vdW-DF-cx predicts that V3B4 (vanadium boride) in Immm, orthorhombic (at the lattice parameters of Mo3B4) has a DOS within ~0.2 eV of E_F of 0.494 states/eV per atom.
PBEsol gives the Mo-Cu-Al compound MoCuAl2 in P4/mmm, tetragonal a DOS within ~0.2 eV of E_F of 0.620 states/eV per atom, an avg. Fermi velocity v_F of 3.319 10⁵ m/s, a degree of spin polarisation around E_F of 6.22 %, a shear modulus (VRH average) of 78.84 GPa, a Young's modulus (Voigt–Reuss–Hill average) of 203.5 GPa and a C11 of 219.1 GPa.
WC predicts that the Zr-Sn compound Zr2Sn in P6_3/mmc, hexagonal (remark: doubtful) has a DOS within ~0.2 eV of E_F of 0.396 states/eV per atom.
r2SCAN gives cobalt disilicide in I4/mcm, tetragonal a DOS within ~0.2 eV of E_F of 0.320 states/eV per atom.
r2SCAN gives LaOs2Al2B (lanthanum osmium aluminum boride) in P4/mmm, tetragonal a DOS within ~0.2 eV of E_F of 0.324 states/eV per atom, a shear modulus (VRH average) of 109.2 GPa, a Young's modulus (Voigt–Reuss–Hill average) of 266.1 GPa, a C11 of 391.1 GPa, a C12 of 98.73 GPa and a C13 of 57.44 GPa.
BEEF-vdW predicts that Ti4Cd3Hg in I4/mmm has a DOS within ~0.2 eV of E_F of 0.786 states/eV per atom, a degree of spin polarisation around E_F of 16.13 % and a maximum atom-resolved spin moment of 0.794 μB.
r2SCAN gives rubidium ozonide in P2_1, monoclinic a DOS within ~0.2 eV of E_F of 0.871 states/eV per atom.
r2SCAN predicts that the Mo-Pd compound MoPd5 in P-62m, hexagonal has a DOS within ~0.2 eV of E_F of 0.936 states/eV per atom, a direction-averaged ω_p of 3.084 eV, an intraband plasma energy for polarisation parallel to the basal plane of 3.029 eV, an ω_p ∥ c of 3.191 eV, a ρ_0λ averaged over transport directions of 13.82 10⁻¹⁶ Ω m² and a basal-plane ρλ of 14.26 10⁻¹⁶ Ω m².
r2SCAN gives V3Se2 (vanadium selenide) in I4/mmm, tetragonal a DOS within ~0.2 eV of E_F of 0.609 states/eV per atom.
PBEsol+SOC predicts that Ga2At3 in I4_1/amd, tetragonal (+1.5% biaxial strain parallel to (110)) (remark: doubtful) has a DOS within ~0.2 eV of E_F of 0.187 states/eV per atom.
LAK predicts that the Ba-Ga compound BaGa2 in Fd-3m, cubic has a DOS within ~0.2 eV of E_F of 0.552 states/eV per atom.
HSE06 predicts that the La-Rh-Sn compound LaRhSn3 in I4mm, tetragonal has a DOS within ~0.2 eV of E_F of 0.286 states/eV per atom.
HSE06 gives the Y-Sc-Ag compound YScAg2 in P4/mmm, tetragonal (at the lattice parameters of YScCu2) a DOS within ~0.2 eV of E_F of 0.492 states/eV per atom and an avg. Fermi velocity v_F of 6.168 10⁵ m/s.
r2SCAN predicts that the Rh-Cu-In compound RhCu2In in P4/mmm, tetragonal (ε_[001] = +2.4%, uniaxial) has a DOS within ~0.2 eV of E_F of 0.218 states/eV per atom, an avg. Fermi velocity v_F of 7.277 10⁵ m/s, an energy difference ΔE with respect to the unstrained lattice of 3.409 meV atom⁻¹ and a uniaxial tensile stress (negative in compression) of 3.243 GPa.
LDA gives Sc4AsP2Te in Cmmm, orthorhombic a DOS within ~0.2 eV of E_F of 0.275 states/eV per atom.
r2SCAN+rVV10 gives Co2LiSn in Fm-3m a DOS within ~0.2 eV of E_F of 0.477 states/eV per atom and an avg. Fermi velocity v_F of 4.700 10⁵ m/s.